Computed values

pristine (0001) facet of α-phase Al2O3, surface O atom (bonded to 2 Al, and to W of the adsorbate; 0.6 Å above the adsorbate-free surface's top heavy atom) beside intact adsorbed WF6, 0.73 nm⁻² coverage
functional: r2SCAN+rVV10
remark: partly dissociated, with a bond stretched by over 18%; at best metastable, as a reacted form is lower; a bond of the surface opens
shortest bond length O-Al: 1.89 Å
longest bond length O-Al: 2.17 Å
bond length O-W (to the adsorbate): 1.86 Å